First-principles data

InGaS2 [C2/c, No. 15] was studied in DFT-PBEsol, where its E_form equals -0.6 eV/atom.